Simulation summary

Within DFT-HSE06, an O vacancy with added F near the interface of nitrided SiO2 on the polar faces of 4H-SiC (nitrided SiO2/4H-SiC(0001) Si-face interface 1, 0.9 Å into the amorphous SiO2) (remark: one site in one model; not checked against measurements) is found to have a binding energy (positive if bound) relative to interstitial F 5.3 Å into the amorphous SiO2 (Fermi level at the VBM of 4H-SiC) of 5.05 eV, a binding energy (positive if bound) relative to interstitial F 5.3 Å into the amorphous SiO2 (Fermi level at mid-gap of 4H-SiC) of 2.40 eV and a binding energy (positive if bound) relative to interstitial F 5.3 Å into the amorphous SiO2 (Fermi level at the CBM of 4H-SiC) of 0.44 eV.